Simulation summary

ZnSnF₆ (R3̄)
functional: BEEF-vdW
remark: doubtful: it includes the strain energy of another functional's geometry
formation energy: -2.51 eV per atom

Co₇Pt (Fm3̄m)
functional: OFR2
formation energy: 0.01 eV per atom